Calculations on ZnO (wurtzite), Si content 2.08% of cation sites, compensating cation vacancies 2.08% of cation sites (stress-free, Zn46SiO48 SQS supercell, one configuration, monodomain) with DFT-PBEsol (remark: not checked against measurements) yield an elastic constant C11 of 189 GPa, an elastic constant C12 of 113 GPa, an elastic constant C13 of 100 GPa, an elastic constant C33 of 203 GPa and an elastic constant C44 of 35 GPa. With r²SCAN+rVV10, we obtain for Pca2₁ ZrO2 with 3.12% Sr on cation sites, compensated by vacancies on 1.56% of O sites ((111) film, +1% biaxial strain, Zr31SrO63 SQS cell, single domain, axis 1 = long axis, axis 3 ∥ P (fluorite reference)) (remark: not checked against measurements) an elastic constant C11 of 328 GPa, an elastic constant C22 of 357 GPa, an elastic constant C33 of 357 GPa, an elastic constant C23 of 115 GPa, an elastic constant C13 of 97 GPa and an elastic constant C12 of 125 GPa. With DFT (r2SCAN), we obtain for Y-doped polar orthorhombic (Pca2_1) HfO2 with Y on 6.25% of cation sites, compensating vacancies on 1.56% and uncompensated vacancies on 3.12% of the O sites (zero external stress, one Hf30Y2O61 SQS supercell, one domain, index 1 for the long axis and 3 for the polar axis, pointing along P relative to fluorite) (remark: not checked against measurements; an electronic state is unsure) an elastic constant C11 of 360 GPa, an elastic constant C22 of 380 GPa, an elastic constant C33 of 368 GPa, an elastic constant C23 of 125 GPa, an elastic constant C13 of 110 GPa and an elastic constant C12 of 144 GPa. Calculations on ZrO2 in space group Pca2₁ (No. 29) (ε_biax = -3%, (101) film, monodomain, axes: 1 long, 3 along P (P = 0 in fluorite)) with DFT (LDA) (remark: not checked against measurements) yield an elastic constant C11 of 455 GPa, an elastic constant C22 of 365 GPa, an elastic constant C33 of 361 GPa, an elastic constant C23 of 133 GPa, an elastic constant C13 of 153 GPa and an elastic constant C12 of 212 GPa. Calculations on AlN (wurtzite), B content 12.5% of cation sites (stress-free, Al42B6N48 SQS supercell, one configuration, monodomain) with hybrid DFT (HSE06) (remark: not checked against measurements) yield an elastic constant C11 of 430 GPa, an elastic constant C12 of 147 GPa, an elastic constant C13 of 118 GPa, an elastic constant C33 of 405 GPa and an elastic constant C44 of 130 GPa. Calculations on AlN (wurtzite), Si content 12.5% of cation sites, compensating cation vacancies 4.17% of cation sites (stress-free, Al40Si6N48 SQS supercell, one configuration, monodomain) with DFT-PBEsol (remark: not checked against measurements) yield an elastic constant C11 of 359 GPa, an elastic constant C12 of 127 GPa, an elastic constant C13 of 100 GPa, an elastic constant C33 of 331 GPa and an elastic constant C44 of 106 GPa. With DFT-PBEsol, we obtain for N-doped Pca2₁ ZrO2 with N substituting on 3.12% of the anion sublattice and compensating O vacancies on 1.56% of O sites ((001) film, ε_biaxial = +2%, Zr32O61N2 per cell, monodomain, long axis ∥ x_1, P (vs. fluorite) along +x_3) (remark: not checked against measurements) an elastic constant C11 of 267 GPa, an elastic constant C22 of 347 GPa, an elastic constant C33 of 341 GPa, an elastic constant C23 of 111 GPa, an elastic constant C13 of 82 GPa and an elastic constant C12 of 86 GPa. With r²SCAN+rVV10, we obtain for Pca2₁ Hf0.5Zr0.5O2 with 18.8% Ga on cation sites, compensated by vacancies on 4.69% of O sites (zero external stress, one Hf13Zr13Ga6O61 SQS supercell, one domain, index 1 for the long axis and 3 for the polar axis, pointing along P relative to fluorite) (remark: not checked against measurements) an elastic constant C11 of 291 GPa, an elastic constant C22 of 341 GPa, an elastic constant C33 of 328 GPa, an elastic constant C23 of 115 GPa, an elastic constant C13 of 89 GPa and an elastic constant C12 of 123 GPa. Calculations on Ca and Ti co-doped wurtzite AlN (8.33% and 8.33% of cation sites, respectively) ((0001) film, ε_xx = ε_yy = +2%, single SQS cell (Al40Ca4Ti4N48), single ferroelectric domain) with r²SCAN+rVV10 (remark: not checked against measurements) yield an elastic constant C11 of 312 GPa, an elastic constant C12 of 119 GPa, an elastic constant C13 of 114 GPa, an elastic constant C33 of 248 GPa and an elastic constant C44 of 112 GPa. With DFT (LDA), we obtain for Pca2₁ HfO2 with 6.25% Ni on cation sites, compensated by vacancies on 3.12% of O sites (zero external stress, one Hf30Ni2O62 SQS supercell, one domain, index 1 for the long axis and 3 for the polar axis, pointing along P relative to fluorite) (remark: not checked against measurements; the gap is narrow, which makes responses unsure) an elastic constant C11 of 386 GPa, an elastic constant C22 of 385 GPa, an elastic constant C33 of 396 GPa, an elastic constant C23 of 140 GPa, an elastic constant C13 of 132 GPa and an elastic constant C12 of 160 GPa. With DFT (r2SCAN), we obtain for Mg and Ta co-doped wurtzite GaN (4.17% and 2.08% of cation sites, respectively) (stress-free, Ga45Mg2TaN48 SQS supercell, one configuration, monodomain) (remark: not checked against measurements) an elastic constant C11 of 346 GPa, an elastic constant C12 of 130 GPa, an elastic constant C13 of 96 GPa, an elastic constant C33 of 373 GPa and an elastic constant C44 of 93 GPa. Calculations on Hf0.5Zr0.5O2 in space group Pca2₁ (No. 29) ((011) film, +3% biaxial strain, Hf16Zr16O64 SQS cell, single domain, axis 1 = long axis, axis 3 ∥ P (fluorite reference)) with DFT (r2SCAN) (remark: not checked against measurements) yield an elastic constant C11 of 98 GPa, an elastic constant C22 of 339 GPa, an elastic constant C33 of 337 GPa, an elastic constant C23 of 91 GPa, an elastic constant C13 of -5 GPa and an elastic constant C12 of 32 GPa.